Calculated properties

formula & symmetry & method & remark & computed bandgap energy [eV] & experimental value \\
\hline
ZrMg2Dy4GeO12 & P-1, No. 2 & r²SCAN & 4f levels left out & 5.28 & - \\
wurtzite GaN & P63mc, No. 186 & DD-r2SCANH with spin-orbit coupling & - & 3.64 & band gap 3.39 eV (bulk) \\